Simulation summary

crystal	symmetry	method	electronic density of states near the Fermi level (within about 0.2 eV) [states/eV per atom]	average band velocity magnitude at EF [10⁵ m/s]
GaGe	#194	DFT (r2SCAN)	0.409	12.26